Calculated properties

At the r2SCAN level, Heusler ScPd2Sn shows an energy of formation of -0.89 eV per atom.
According to r2SCAN, Au1 Ca1 Tl1 [Pnma] has an energy of formation of -0.60 eV per atom.
At the r2SCAN level, Al1 Nb1 Zn2 [P4/mmm] shows an energy of formation of -0.33 eV per atom.
At the r2SCAN level, Al2 Cu1 S4 [Fd-3m] shows an energy of formation of -0.96 eV per atom.
According to r2SCAN, ZnBeSi2N4 [Pc] has an energy of formation of -1.15 eV per atom.
According to r2SCAN, Rh2CrSn [I4/mmm] has an energy of formation of -0.41 eV per atom.
According to r2SCAN, Be5 Hf1 [P6/mmm] has an energy of formation of -0.25 eV per atom.
According to r2SCAN, Ag1 Al1 Mg2 Se4 [Pmn2_1] has an energy of formation of -1.11 eV per atom.